Computed values

Ru2V2Ti2ScZr in P-4m2 was studied in HSE, where its net spin moment equals 0.00 Bohr magnetons per atom.

Within r²SCAN+rVV10, Mn4AuC2As in P-6m2 is found to have a net spin moment of 1.24 Bohr magnetons per atom.

Within GGA-PBEsol, Cu4Co3Ta3 in P3m1 is found to have a net spin moment of 0.46 Bohr magnetons per atom.

Within GGA-PBEsol, Sn2FeSrGe in I4mm is found to have a net spin moment of 0.14 Bohr magnetons per atom.

Within GGA-PBEsol, MoSnO4 in I41md is found to have a net spin moment of 0.32 Bohr magnetons per atom.

Ce2NOCl in P3m1 was studied in PBEsol+SOC, where its net spin moment equals 0.38 Bohr magnetons per atom.

CoPb2TeO6 in R-3 was studied in DFT-LDA, where its net spin moment equals 0.30 Bohr magnetons per atom.

Within HSE, Cr2BaO5 in Pmmn (ε_[001] = +1.5%, uniaxial) is found to have a net spin moment of 0.00 Bohr magnetons per atom.

Mn5Ga in Cmmm (+0.5% biaxial strain in the (001) plane) was studied in r²SCAN (remark: doubtful), where its net spin moment equals 0.40 Bohr magnetons per atom.

Within HSE, Pt2CoCr in P4/mmm is found to have a net spin moment of 1.50 Bohr magnetons per atom.

Co2Pt in Cmcm (spins 90° spiral) was studied in DFT-LDA, where its net spin moment equals 0.00 Bohr magnetons per atom.

CoFe3Gd4Si4 in I-42m was studied in GGA-PBEsol, where its net spin moment equals 2.41 Bohr magnetons per atom.